* CO2 adsorbed on the Al-terminated (110) surface of γ-TiAl: optB88-vdW//rev-vdW-DF2 (remark: the same calculation in rev-vdW-DF2 missed its lab check) adsorption energy, with more negative values meaning stronger binding -1.28 eV, formation energy relative to H2O(g), CH4(g) and H2(g) 0.60 eV